Sn4GeSTe4 (R3m), +3% biaxial strain in the (11-20) plane by PBE -> volume per atom 32 A^3/atom
In2PBr (P-6m2), on the lattice of In2PCl by HSE06@PBE -> computed energy band gap 0.7 eV
GaAl$_{2}$PAs$_{2}$ (P3m1), -1.5% uniaxial deformation along [0001] by LDA -> average electron effective mass 0.08 m_e
2H-SiC (P63mc), -1.5% biaxial strain in the (0001) plane by non-SCC DFTB (tight binding) -> energy relative to the unstrained structure 8.716 meV per atom, average in-plane stress (tensile positive) -9.271 GPa